We ran r2SCAN on HSE06 geometries on K on Al's site in wurtzite AlN [P63mc] (charge +1, spin 3/2, about C3v symmetry, nucleus: Al with 4 N at 1.88 to 1.90 Å, 3.25 Å from the atom with the most spin, mean of 3 alike) (remark: a state with opposed spins is lower; the ground state is unsure; the isotropic part lacks core polarization) and found that its ²⁷Al Fermi contact coupling A$_{iso}$ is 0.40 MHz and its ²⁷Al anisotropic hyperfine constant b (A∥ = a + 2b) is 0.27 MHz.

When a Tc substitutional on Al ($\mathrm{Tc_{Al}}$) in alpha-aluminum(III) oxide (charge +3, spin 1/2, about C1 symmetry, nucleus: Al with 6 O at 1.84 to 1.95 Å, 3.35 Å from the atom with the most spin) is calculated with r2SCAN on HSE06 geometries (remark: the isotropic part lacks core polarization), the ²⁷Al Fermi contact coupling A$_{iso}$ is 9.94 MHz and the ²⁷Al anisotropic hyperfine constant b (A∥ = a + 2b) is 1.59 MHz.